TiO2 [P3121], (10-11) surface, 3.9 Å film by PBEsol => average distance from each atom to its closest neighbor 1.866 Å, distance between the top and bottom atomic planes of the slab 2.003 Å, minimum nearest-neighbour distance 1.863 Å
In₂Ga [No. 139], (001) slab, 12.6 Å thick layer by PBEsol => average distance from each atom to its closest neighbor 3.079 Å, distance between the top and bottom atomic planes of the slab 10.68 Å, minimum nearest-neighbour distance 3.079 Å
InAlN₂ [No. 31], (010) slab, 17.7 Å thick layer by PBE => average distance from each atom to its closest neighbor 1.962 Å, distance between the top and bottom atomic planes of the slab 16.53 Å, minimum nearest-neighbour distance 1.878 Å
L10 FePt, (101) slab, 8.7 Å thick layer by PBEsol => average distance from each atom to its closest neighbor 2.606 Å, distance between the top and bottom atomic planes of the slab 6.487 Å, minimum nearest-neighbour distance 2.604 Å
Ga₅P₄As [No. 160], (11-20) slab, 3.9 Å thick layer by PBE => average distance from each atom to its closest neighbor 2.323 Å, distance between the top and bottom atomic planes of the slab 2.676 Å, minimum nearest-neighbour distance 2.306 Å
Mg₄Zn₃O₇ [No. 12], (001) slab, 13.4 Å thick layer by r2SCAN => average distance from each atom to its closest neighbor 2.044 Å, distance between the top and bottom atomic planes of the slab 12.21 Å, minimum nearest-neighbour distance 1.959 Å
WMo [Pmm2], (010) surface, 6.7 Å film by PBEsol => average distance from each atom to its closest neighbor 2.658 Å, distance between the top and bottom atomic planes of the slab 4.318 Å, minimum nearest-neighbour distance 2.649 Å
Ti₃NbCN₃ [No. 160], (11-20) slab, 6.0 Å thick layer by PBEsol => average distance from each atom to its closest neighbor 2.011 Å, distance between the top and bottom atomic planes of the slab 4.673 Å, minimum nearest-neighbour distance 1.945 Å
hexagonal perovskite CsMgCl₃, (11-20) slab, 7.4 Å thick layer by PBE => average distance from each atom to its closest neighbor 2.693 Å, distance between the top and bottom atomic planes of the slab 6.721 Å, minimum nearest-neighbour distance 2.447 Å
TiMoN [I-4m2], (100) surface, 6.3 Å film by PBEsol => average distance from each atom to its closest neighbor 2.021 Å, distance between the top and bottom atomic planes of the slab 4.585 Å, minimum nearest-neighbour distance 1.967 Å
TiTaRu2 [Pmma], (100) surface, 8.9 Å film by PBE => average distance from each atom to its closest neighbor 2.620 Å, distance between the top and bottom atomic planes of the slab 6.751 Å, minimum nearest-neighbour distance 2.537 Å
LiIn [No. 221], (110) slab, 14.2 Å thick layer by r2SCAN => average distance from each atom to its closest neighbor 2.968 Å, distance between the top and bottom atomic planes of the slab 13.14 Å, minimum nearest-neighbour distance 2.963 Å
L10 PdAu, (110) slab, 10.0 Å thick layer by PBEsol => average distance from each atom to its closest neighbor 2.788 Å, distance between the top and bottom atomic planes of the slab 7.984 Å, minimum nearest-neighbour distance 2.771 Å
γ-TiCu, (110) slab, 4.4 Å thick layer by PBE => average distance from each atom to its closest neighbor 2.509 Å, distance between the top and bottom atomic planes of the slab 2.259 Å, minimum nearest-neighbour distance 2.509 Å
ZrSiC₂ [No. 26], (010) slab, 18.7 Å thick layer by PBE => average distance from each atom to its closest neighbor 1.961 Å, distance between the top and bottom atomic planes of the slab 16.48 Å, minimum nearest-neighbour distance 1.869 Å
PtCoOSe [No. 160], (11-20) slab, 9.2 Å thick layer by PBEsol => average distance from each atom to its closest neighbor 1.999 Å, distance between the top and bottom atomic planes of the slab 8.287 Å, minimum nearest-neighbour distance 1.776 Å
HfZrSe₂Te₂ [No. 12], 2D slab, 1L by PBE+D3(BJ) => average distance from each atom to its closest neighbor 2.742 Å, distance between the outermost atomic planes 3.729 Å, lattice parameter a 3.816 Å, unit cell dimension b 6.605 Å
PbCl₂ [No. 225], (110) slab, 12.2 Å thick layer by PBEsol => average distance from each atom to its closest neighbor 2.862 Å, distance between the top and bottom atomic planes of the slab 9.814 Å, minimum nearest-neighbour distance 2.784 Å
SnSiO4 [I-4], (100) surface, 7.9 Å film by PBEsol => average distance from each atom to its closest neighbor 1.690 Å, distance between the top and bottom atomic planes of the slab 5.520 Å, minimum nearest-neighbour distance 1.621 Å
Ta₂NbC₃ [No. 71], (010) slab, 8.9 Å thick layer by PBEsol => average distance from each atom to its closest neighbor 2.125 Å, distance between the top and bottom atomic planes of the slab 6.765 Å, minimum nearest-neighbour distance 2.035 Å
BiSb₃SeTe₅ [No. 8], 2D slab, 1L by PBE+D3(BJ) => average distance from each atom to its closest neighbor 2.999 Å, distance between the outermost atomic planes 7.432 Å, lattice parameter a 4.224 Å, unit cell dimension b 7.322 Å
Ti₅VN₆ [No. 12], (100) slab, 12.6 Å thick layer by r2SCAN => average distance from each atom to its closest neighbor 2.053 Å, distance between the top and bottom atomic planes of the slab 10.71 Å, minimum nearest-neighbour distance 1.960 Å
ScCoSn [No. 69], (110) slab, 6.8 Å thick layer by PBEsol => average distance from each atom to its closest neighbor 2.538 Å, distance between the top and bottom atomic planes of the slab 6.521 Å, minimum nearest-neighbour distance 2.378 Å
VS₂ [No. 164], 2D slab, 1L by PBE+D3(BJ) => average distance from each atom to its closest neighbor 2.338 Å, distance between the outermost atomic planes 2.953 Å, lattice parameter a 3.140 Å
TiNbN₂ [No. 141], (001) slab, 8.7 Å thick layer by PBE => average distance from each atom to its closest neighbor 2.127 Å, distance between the top and bottom atomic planes of the slab 6.857 Å, minimum nearest-neighbour distance 2.054 Å
BaZnPF [No. 129], (100) slab, 6.3 Å thick layer by PBE => average distance from each atom to its closest neighbor 2.478 Å, distance between the top and bottom atomic planes of the slab 4.371 Å, minimum nearest-neighbour distance 2.344 Å
TiWGe₂Si₂ [No. 22], (110) slab, 8.2 Å thick layer by PBEsol => average distance from each atom to its closest neighbor 2.522 Å, distance between the top and bottom atomic planes of the slab 7.860 Å, minimum nearest-neighbour distance 2.478 Å
wurtzite AlN [P63mc], (10-10) surface, 21.4 Å film by LDA => average distance from each atom to its closest neighbor 1.855 Å, distance between the top and bottom atomic planes of the slab 19.55 Å, minimum nearest-neighbour distance 1.760 Å
WC-type NbN [No. 187], (11-20) slab, 5.9 Å thick layer by PBE => average distance from each atom to its closest neighbor 2.115 Å, distance between the top and bottom atomic planes of the slab 4.225 Å, minimum nearest-neighbour distance 2.055 Å
L12 PtCu₃, (111) slab, 8.6 Å thick layer by PBE => average distance from each atom to its closest neighbor 2.603 Å, distance between the top and bottom atomic planes of the slab 6.422 Å, minimum nearest-neighbour distance 2.593 Å
body-centered cubic W, (111) slab, 4.6 Å thick layer by PBE => average distance from each atom to its closest neighbor 2.505 Å, distance between the top and bottom atomic planes of the slab 3.159 Å, minimum nearest-neighbour distance 2.446 Å
β-MoB2 [R-3m], (11-20) surface, 6.0 Å film by PBE => average distance from each atom to its closest neighbor 1.885 Å, distance between the top and bottom atomic planes of the slab 4.650 Å, minimum nearest-neighbour distance 1.656 Å